Computed values

formula; symmetry; functional; formation energy from the elements [eV/atom]
La₆Sb₂AsTe₃; C2/m; r2SCAN; -1.76